With LAK with a full core hole on r2SCAN geometries, we obtain for a hydroxyl's O at interstitial H (charge +1) in a-GaZnO (Ga:Zn = 1:1) (remark: such values missed their lab check; a learned potential made the glass; some sites include a lasting rearrangement of the glass) a centroid of the O K-edge X-ray absorption spectrum between 528 and 548 eV, broadened by 1 eV, aligned to the experimental peak of ZnO and averaged over the 6 sites where O is coordinated by 2 Ga of 539.70 eV, a center of gravity of the O K-edge absorption between 528 and 548 eV, averaged over the 12 sites with 1 Ga and 1 Zn nearest neighbors (1 eV broadening, calibrated against the experimental ZnO peak) of 539.48 eV, a center of gravity of the O K-edge absorption between 528 and 548 eV, averaged over the 9 sites with 1 Ga and 2 Zn nearest neighbors (1 eV broadening, calibrated against the experimental ZnO peak) of 539.54 eV, a centroid of the O K-edge X-ray absorption spectrum between 528 and 548 eV, broadened by 1 eV, aligned to the experimental peak of ZnO and averaged over the 5 sites where O is coordinated by 3 Zn of 539.16 eV, a mean change in the oxygen K-edge X-ray absorption onset energy of the same atom on introducing the defect (32 sites) of 1.77 eV and a defect-induced shift of the O K-edge XAS onset for the same atom (lowest of 32 sites) of 0.49 eV.
With r2SCAN with half a core hole, we obtain for the O atom (of those within 4 Å) whose 1s level changes most at an O vacancy (charge +2) in a-GaZnO (Ga:Zn = 1:2) (remark: such values missed their lab check; a learned potential made the glass; most sites include a lasting rearrangement of the glass) a center of gravity of the O K-edge absorption between 528 and 548 eV, averaged over the 5 sites with 2 Ga and 1 Zn nearest neighbors (1 eV broadening, calibrated against the experimental ZnO peak) of 539.06 eV, a center of gravity of the O K-edge absorption between 528 and 548 eV, averaged over the 4 sites with 2 Ga and 2 Zn nearest neighbors (1 eV broadening, calibrated against the experimental ZnO peak) of 539.02 eV, a center of gravity of the O K-edge absorption between 528 and 548 eV, averaged over the 6 sites with 1 Ga and 2 Zn nearest neighbors (1 eV broadening, calibrated against the experimental ZnO peak) of 538.84 eV, a center of gravity of the O K-edge absorption between 528 and 548 eV, averaged over the 10 sites with 1 Ga and 3 Zn nearest neighbors (1 eV broadening, calibrated against the experimental ZnO peak) of 538.83 eV, a mean change in the oxygen K-edge X-ray absorption onset energy of the same atom on introducing the defect (31 sites) of -0.12 eV and a defect-induced shift of the O K-edge XAS onset for the same atom (lowest of 31 sites) of -1.10 eV.
With r2SCAN with half a core hole, we obtain for the O atom (of those within 4 Å) whose 1s level changes most at an O vacancy (charge +2) in a-InZnO (In:Zn = 1:3) (remark: such values missed their lab check; a learned potential made the glass; some sites include a lasting rearrangement of the glass) a center of gravity of the O K-edge absorption between 528 and 548 eV, averaged over the 14 sites with 1 In and 3 Zn nearest neighbors (1 eV broadening, calibrated against the experimental ZnO peak) of 538.66 eV, a centroid of the O K-edge X-ray absorption spectrum between 528 and 548 eV, broadened by 1 eV, aligned to the experimental peak of ZnO and averaged over the 8 sites where O is coordinated by 4 Zn of 538.76 eV, a mean change in the oxygen K-edge X-ray absorption onset energy of the same atom on introducing the defect (34 sites) of -0.18 eV, a defect-induced shift of the O K-edge XAS onset for the same atom (lowest of 34 sites) of -1.07 eV, an O K-edge XANES onset shift vs. the same atom without the defect (max of 34 sites) of 0.53 eV and a 1σ width of the distribution of O K-edge absorption onset shifts over 34 sites of 0.39 eV.